Within optB88-vdW//rev-vdW-DF2, CCO* on CO-precovered Ir(111), 3.9 CO nm⁻² (slab cell with a surface area of 1.03 nm²) (remark: the same calculation in rev-vdW-DF2 missed its lab check on clean surfaces) is found to have a formation energy (against CH4(g), H2O(g) and H2(g)) of 2.87 eV and a change in adsorption energy from the clean surface (positive if weaker) of 0.17 eV.

the reactant complex of the gas-phase reaction Al(CH3CH(CH3)O)(CH3)2 + SiH3OH → Al(OSiH3)(CH3)2 + CH3CH(CH3)OH (singlet; second reactant: a molecular model of a lone silanol, in its smallest model; surface modeled: silica) was studied in PBE0-D3(BJ)//ωB97X-D3(BJ) (remark: not checked against measurements), where its enthalpy at 298 K relative to the separated reactants equals -72.3 kJ/mol.

A Ga atom (bonded to 4 O at 1.80 to 1.89 Å) (the higher in coupling of 2 such) in amorphous 2:2:1 indium-gallium-zinc oxide (no defects, quench #4) was studied in LAK on r²SCAN geometries (remark: such values missed their lab check; a learned potential made the glass), where its quadrupole coupling C_Q of ⁷¹Ga equals -16.7 MHz.

Within transition-state theory on HSE06-D3(BJ)//r²SCAN+rVV10, the reaction Cl* + H* → HCl(g) (recombinative desorption) at the two atoms of one dimer (Ge-Cl and Ge-H) on Si(001) 2×1 surface with the first layer replaced by Ge, without co-adsorbates (in-plane supercell area 2.36 nm²) (remark: r2SCAN+rVV10 missed its lab check on barriers; the products lie above the transition state) is found to have a log10 of the rate constant of crossing the barrier in s⁻¹ (400 °C) of 1.1, a log10 of the rate constant of crossing the barrier in s⁻¹ (600 °C) of 3.9, a log10 of the rate constant of crossing the barrier in s⁻¹ (800 °C) of 5.6 and a log10 of the rate constant of crossing the barrier in s⁻¹ (1000 °C) of 6.8.